- CrSbSe₃(101) surface (Pnma, no. 62), top layer Sb, then a half layer of Se and Se, from the bulk band edges: r2SCAN+rVV10 electron affinity 3.38 eV
- Ag2SiO3 (P212121), (011) surface, ending in half a plane of Ag over Ag, from the bulk band edges: DFT (r2SCAN) electron affinity 4.42 eV
- SnS(010) surface (Cmcm, no. 63), top layer Sn, then S, from the bulk band edges: r2SCAN+rVV10 electron affinity 4.04 eV [measured: SnS (Pnma): electron affinity 3.65 eV (single crystal, 300 K, XPS and IPES)]
- MgAu₂F₈(011) surface (P2₁/c, no. 14), top layer F, then F, Au, F and F, from the bulk band edges: DFT (r2SCAN) electron affinity 7.18 eV